Calculated properties

[WC] AgCuMg in Imma, orthorhombic (remark: doubtful: the cell and its end members may not have kept one structure): formation energy referenced to the Fd-3m phases of MgCu2 and MgAg2 = 33.78 meV/atom